{"compound": "tetragonal potassium indium telluride KInTe2", "space_group": "I4/mcm", "method": "DD-RSH-CAM with spin-orbit coupling", "calculated excess of the least direct gap over the band gap by DD-RSH-CAM [eV]": 0.37}
{"compound": "trigonal LiGeSbSe3", "space_group": "P3m1", "method": "DD-RSH-CAM with spin-orbit coupling", "calculated excess of the least direct gap over the band gap by DD-RSH-CAM [eV]": 0.04}